Simulation summary

glassy GeSe2, one Cl2 molecule, lowest-energy site in one cell, centered 2.97 Å from the nearest atom of the pristine glass, shortest contact Cl–Se 2.90 Å / PBE0-D3(BJ) on r2SCAN+rVV10 geometries (remark: not checked against measurements; a learned potential made the glass; for the intact gas, which may also react with the glass) / dissolution energy (referenced to the free gas, negative if favorable) -0.30 eV
Nb interstitial in hydrogenated amorphous silicon nitride (a-SiN:H, 20 at.% H), in the 0 charge state, mean over the most stable site of each cell / HSE06 on r2SCAN geometries (remark: not checked against measurements; the glass is a bond-switching model) / dissolution energy with respect to a free Nb atom -4.97 eV
glassy In2O3, one He atom, lowest-energy site in one cell, centered 2.18 Å from the nearest atom of the pristine glass, shortest contact He–O 2.28 Å / r2SCAN on r2SCAN+rVV10 geometries (remark: not checked against measurements; a learned potential made the glass) / dissolution energy (referenced to the free gas, negative if favorable) 0.55 eV
NbSi2 (P6222, No. 180), Mo substituting for Si, chemical potentials bounded by the elemental phases or spontaneous vacancy formation, competing compounds not considered / optB86b-vdW on r2SCAN geometries (remark: not checked against measurements) / Mo impurity formation energy in the Nb-rich limit, referenced to bulk Mo 1.59 eV / Mo impurity formation energy in the Si-rich limit, referenced to bulk Mo 2.38 eV
V2AlC (P63/mmc), Cl trapped at a vacancy of C, Cl next to 6 V, including the vacancy's formation, Cl taken from Cl2 gas, removed C referred to the pure element / r²SCAN (remark: not checked against measurements) / solution energy without ZPE correction 3.80 eV / E_sol (with ZPE) 3.86 eV
Nb2N (P-31m, No. 162), vanadium substituting for Nb / optB86b-vdW on r2SCAN geometries (remark: not checked against measurements) / solution energy of V relative to bulk V and bulk Nb 0.31 eV
NiSi (Pnma, No. 62), O trapped at a vacancy of Ni, O coordination: 3 Si, incl. E_f(V_Ni) vs. elemental Ni, O source: H2O, H2 released / PBEsol on rescaled r2SCAN geometries (remark: not checked against measurements) / solution energy without ZPE correction 2.65 eV / impurity solution energy after r2SCAN zero-point correction 2.44 eV
ScAl3 (Pm-3m, No. 221), Re substituting for Al, chemical potentials bounded by the elemental phases or spontaneous vacancy formation, competing compounds not considered / optB86b-vdW on r2SCAN geometries (remark: not checked against measurements) / Re impurity formation energy in the Al-rich limit, referenced to bulk Re 0.61 eV / Re impurity formation energy in the Sc-rich limit, referenced to bulk Re -0.03 eV
Mo2C (Pbcn, No. 60), In interstitial / optB86b-vdW on r2SCAN geometries (remark: not checked against measurements) / E_sol(In) vs. bulk In 7.59 eV
Co (P63/mmc, No. 194), F trapped at a vacancy, FM state, F 9-fold coordinated to Co, vacancy formation energy included, F chemical potential from F2(g) / RPBE (remark: not checked against measurements) / solution energy without ZPE correction 0.74 eV / E_sol (with ZPE) 0.74 eV
borosilicate glass with four B for every 15 Si, containing one interstitial Ir atom, q = +1, midgap Fermi level, mean over the most stable site in each supercell / r²SCAN (remark: not checked against measurements; the glass is a bond-switching model) / solution energy with bulk iridium as the reference state 5.90 eV / dissolution energy with respect to a free Ir atom -1.20 eV
IrSi (Pnma, No. 62), Ru substituting for Si, chemical potentials bounded by the elemental phases or spontaneous vacancy formation, competing compounds not considered / optB86b-vdW on r2SCAN geometries (remark: not checked against measurements) / Ru impurity formation energy in the Ir-rich limit, referenced to bulk Ru 2.13 eV / Ru impurity formation energy in the Si-rich limit, referenced to bulk Ru 3.43 eV
single interstitial Co atom in a-La2Hf2O7, q = -1, midgap Fermi level, mean over the most stable site in each supercell / HSE06 on r2SCAN geometries (remark: not checked against measurements; a learned potential made the glass; an electronic state is unsure) / dissolution energy with respect to a free Co atom 0.65 eV
Ta2C (P-3m1), K on Ta's site, rich limits set by the pure elements or spontaneous vacancies, ignoring other compounds / PBEsol on r2SCAN geometries (remark: not checked against measurements) / K impurity formation energy in the Ta-rich limit, referenced to bulk K 7.62 eV / K impurity formation energy in the C-rich limit, referenced to bulk K 6.62 eV
single interstitial Pt atom in a-NbN, starting positions at the largest voids, after relaxation, mean over sites / RPBE on r2SCAN geometries (remark: not checked against measurements; a learned potential made the glass; the glass settled further at some sites) / solution energy with bulk platinum as the reference state 0.78 eV
ZrN (Fm-3m, No. 225), Bi substituting for N, chemical potentials bounded by the elemental phases or spontaneous vacancy formation, competing compounds not considered / RPBE on r2SCAN geometries (remark: not checked against measurements) / Bi impurity formation energy in the Zr-rich limit, referenced to bulk Bi 7.87 eV / Bi impurity formation energy in the N-rich limit, referenced to bulk Bi 9.84 eV
HfN (Fm-3m, No. 225), Ga interstitial / PBEsol on r2SCAN geometries (remark: not checked against measurements; it pushes an atom of N off its site) / E_sol(Ga) vs. bulk Ga 8.66 eV
HfB2 (P6/mmm), Na on Hf's site, rich limits set by the pure elements or spontaneous vacancies, ignoring other compounds / optB86b-vdW on r2SCAN geometries (remark: not checked against measurements; may not be converged with the cell's size) / Na impurity formation energy in the Hf-rich limit, referenced to bulk Na 3.96 eV / Na impurity formation energy in the B-rich limit, referenced to bulk Na 0.84 eV
an extra La atom in amorphous TiB2, relaxed from the largest voids, mean over sites / RPBE on r2SCAN geometries (remark: not checked against measurements; a learned potential made the glass; the glass settled further at some sites) / solution energy with bulk lanthanum as the reference state 0.63 eV
single interstitial Zn atom in a-Na2Si2O5, q = +2, midgap Fermi level, mean over the most stable site in each supercell / r2SCAN+rVV10 on r2SCAN geometries (remark: not checked against measurements; a learned potential made the glass) / solution energy with bulk zinc as the reference state 0.05 eV / dissolution energy with respect to a free Zn atom -1.63 eV
Al3Ni2 (P-3m1, No. 164), Re substituting for Ni / r²SCAN (remark: not checked against measurements) / solution energy of Re relative to bulk Re and bulk Ni 2.37 eV
NbN (P-6m2, No. 187), In substituting for Nb, chemical potentials bounded by the elemental phases or spontaneous vacancy formation, competing compounds not considered / optB86b-vdW on r2SCAN geometries (remark: not checked against measurements) / In impurity formation energy in the Nb-rich limit, referenced to bulk In 5.11 eV / In impurity formation energy in the N-rich limit, referenced to bulk In 2.44 eV
ZrSi2 (Cmcm, No. 63), Nb substituting for Si, lowest-energy inequivalent site, rich limits bounded by the elemental phases or spontaneous vacancy formation, competing compounds not considered / RPBE on r2SCAN geometries (remark: not checked against measurements) / Nb impurity formation energy in the Zr-rich limit, referenced to bulk Nb 0.53 eV / Nb impurity formation energy in the Si-rich limit, referenced to bulk Nb 1.36 eV
TiAl (P4/mmm), Ar trapped at a vacancy of Ti, Ar next to 4 Ti and 8 Al, including the vacancy's formation, Ar taken from Ar gas, removed Ti referred to the pure element / r2SCAN+rVV10 on rescaled r2SCAN geometries (remark: not checked against measurements; run without spin, though r2SCAN would give the crystal moments) / solution energy without ZPE correction 6.26 eV / impurity solution energy after r2SCAN zero-point correction 6.29 eV